Computed values

When Mo(CO)6 adsorbed on clean amorphous HfO2 (1.19 nm² cell) is calculated with r²SCAN+rVV10 (remark: one patch of a glass that a learned potential made), the Δμ_z of the cell on adsorption, with z along the outward normal and positive meaning positive end outward is 0.61 e Å, the shift in the adsorption energy due to zero-point vibrations is 0.03 eV and the harmonic ΔS of adsorption at 250 °C and 1 bar is -185 J/(mol K).